{"formula": "trigonal magnesium zinc fluoride (MgZn2F6)", "sg": "P-31m", "case": "12 GPa", "xc": "r²SCAN", "remark": "doubtful: two programs disagree under PBEsol", "signed birefringence (n_ε − n_ω)": -0.041}
{"formula": "CsLiTe", "sg": "P-6m2", "xc": "GGA-PBEsol", "remark": "doubtful", "signed birefringence (n_ε − n_ω)": 0.035}
{"formula": "tetragonal Mg5STe4", "sg": "I-4m2", "xc": "GGA-PBEsol", "signed birefringence (n_ε − n_ω)": 0.018}
{"formula": "hawleyite (cadmium(II) sulfide)", "xc": "GGA-PBEsol", "signed birefringence (n_ε − n_ω)": 0.000, "expt.": "CdS (P63mc): size of the birefringence = 0.03 (single crystal)"}